bare monoclinic HfO2(001), F atom (bonded to C, and to Hf of the surface; one of 2 alike) of intact adsorbed CHF3, coverage 0.95 per nm² by HSE06 ΔSCF on r2SCAN+rVV10 geometries (remark: its lab check passed, but had no case like this; the surface is metastable, as it has a lower form; a bond of the surface opens) => F 1s core-level binding energy (CLBE, from the surface's pre-adsorption vacuum level, aligned to one measured peak) 694.92 eV